## amorphous InGaZnO4 of low density (5.53 g/cm³), In atom (bonded to 6 O; 3.07 Å from the defect) at interstitial H (charge +1; as a hydroxyl; nearest metals In at 2.6 Å, Zn at 2.7 Å, In at 2.8 Å, Ga at 3.0 Å and In at 3.1 Å)
r²SCAN results
remark: not checked against measurements; a learned potential made the glass; without the cell's charged background, about 0.2 eV higher per unit of positive charge; with the core hole its sign may differ
initial-state ΔBE(In 1s) vs. the In mean in the defect-free film: 0.10 eV
initial-state In 1s core-level shift (CLS) from the same atom's binding energy in the pristine structure: 0.30 eV

## Zn and Ti co-doped wurtzite AlN (16.7% and 16.7% of cation sites, respectively), (0001) film, -1% epitaxial strain, one Al32Zn8Ti8N48 SQS supercell
HSE06 on r²SCAN+rVV10 geometries results
remark: this method missed its lab check
calculated band gap Eg (counting any defect levels): 2.42 eV